First-principles data

Crystal  System  Method  Remark  Result
H-terminated Si(110)  reaction SiCl4(g) + H* → SiCl3* + HCl(g) (exchange with a surface group; the two bonds swap partners) at a surface Si atom, 1.25 nm² simulation cell  transition-state theory on RPBE//r²SCAN+rVV10  not checked against measurements; another reaction may be faster  common logarithm of the barrier-crossing frequency per free site, in s⁻¹, from the gas at 1 Torr and 400 °C -22.8; common logarithm of the barrier-crossing frequency per free site, in s⁻¹, from the gas at 1 Torr and 600 °C -17.0; common logarithm of the barrier-crossing frequency per free site, in s⁻¹, from the gas at 1 Torr and 800 °C -13.2; common logarithm of the barrier-crossing frequency per free site, in s⁻¹, from the gas at 1 Torr and 1000 °C -10.7
H-terminated Ge(111)  reaction SiHCl3(g) + H* → SiHCl2* + HCl(g) (exchange with a surface group; the two bonds swap partners) at a surface Ge atom, 1.25 nm² simulation cell  transition-state theory on ωB97M-V//r²SCAN+rVV10  not checked against measurements  common logarithm of the barrier-crossing frequency per free site, in s⁻¹, from the gas at 1 Torr and 300 °C -15.5; common logarithm of the barrier-crossing frequency per free site, in s⁻¹, from the gas at 1 Torr and 400 °C -12.9; common logarithm of the barrier-crossing frequency per free site, in s⁻¹, from the gas at 1 Torr and 500 °C -10.9; log10 of the surface reaction rate constant in s⁻¹, starting from the adsorbed state, at 300 °C -6.8; log10 of the surface reaction rate constant in s⁻¹, starting from the adsorbed state, at 400 °C -3.9; log10 of the surface reaction rate constant in s⁻¹, starting from the adsorbed state, at 500 °C -1.8
Cl-terminated Si(001)-(2×1)  reaction GeH2(g) + Cl* → GeH2Cl* (insertion in a surface bond) at a surface Ge atom next to Si, 2.36 nm² simulation cell  transition-state theory on r²SCAN+rVV10  not checked against measurements; a barrierless path may exist  common logarithm of the barrier-crossing frequency per free site, in s⁻¹, from the gas at 1 Torr and 600 °C 4.0; common logarithm of the barrier-crossing frequency per free site, in s⁻¹, from the gas at 1 Torr and 800 °C 3.7; common logarithm of the barrier-crossing frequency per free site, in s⁻¹, from the gas at 1 Torr and 1000 °C 3.4; log10 of the surface reaction rate constant in s⁻¹, starting from the adsorbed state, at 400 °C 11.9; log10 of the surface reaction rate constant in s⁻¹, starting from the adsorbed state, at 600 °C 12.1; log10 of the surface reaction rate constant in s⁻¹, starting from the adsorbed state, at 800 °C 12.1
amorphous SiO2 with 4.1 OH per nm²  etch step (*O)2SiF2 + CH3F(g) → (*O)SiF3 + *OCH3 (CH3F breaking the Si-O back bond; once the site has reacted with 1 HF), at the Si that starts bonded to F at 1.57, F at 1.58, O at 1.60 and O at 1.61 Å, whose 1.61 Å bond breaks, 1.45 nm² cell  transition-state theory on rev-vdW-DF2//r²SCAN+rVV10  r2SCAN+rVV10 missed its lab check on barriers; one patch of a glass that a learned potential made; one site of one small amorphous model; the surface is metastable, as it has a lower form  log10 of the elementary-step rate per free surface site in s⁻¹ from the gas at p = 1 Torr and T = 25 °C -29.8; log10 of the elementary-step rate per free surface site in s⁻¹ from the gas at p = 1 Torr and T = 250 °C -16.3; log10 of the elementary-step rate per free surface site in s⁻¹ from the gas at p = 1 Torr and T = 600 °C -8.9; log10 k (k in s⁻¹, reaction from the adsorbed state, 25 °C) -24.8; log10 k (k in s⁻¹, reaction from the adsorbed state, 250 °C) -9.3; log10 k (k in s⁻¹, reaction from the adsorbed state, 600 °C) -1.0
In₀.₅Ga₀.₅P(001) 2×2 surface under H coverage  reaction InCH3(g) + H* → InH(CH3)* (insertion in a surface bond) at a surface P atom, 1 H/dimer, cell area 1.28 nm²  transition-state theory on HSE06-D3(BJ)//r²SCAN+rVV10  not checked against measurements; one random arrangement of the alloy  common logarithm of the barrier-crossing frequency per free site, in s⁻¹, from the gas at 1 Torr and 400 °C 3.0; common logarithm of the barrier-crossing frequency per free site, in s⁻¹, from the gas at 1 Torr and 550 °C 2.9; common logarithm of the barrier-crossing frequency per free site, in s⁻¹, from the gas at 1 Torr and 700 °C 2.9; log10 of the surface reaction rate constant in s⁻¹, starting from the adsorbed state, at 400 °C 6.2; log10 of the surface reaction rate constant in s⁻¹, starting from the adsorbed state, at 550 °C 7.4; log10 of the surface reaction rate constant in s⁻¹, starting from the adsorbed state, at 700 °C 8.1